DFT results

Formula & Method & Work of separation [J/m²] & Work of adhesion (at most twice the metal's surface energy) [J/m²] & Contact angle [degrees] & Spacing [Å] \\
\hline
Y-terminated YB2(11−21) (aluminium diboride type) covered by Ba(110) & r2SCAN+rVV10 & 1.20 & 0.80 & 0 & 2.35 \\